First-principles data

orthorhombic gadolinium cobalt lead silicide GdCoPbSi2 (No. 39), at p = 10 GPa | HSE06 | electronic DOS in a window of about ±0.2 eV centered on the Fermi energy: 0.274 states/eV per atom | spin polarisation in the vicinity of the Fermi level: 3.01 % | maximum spin magnetic moment on a single atom: 7.075 μ_B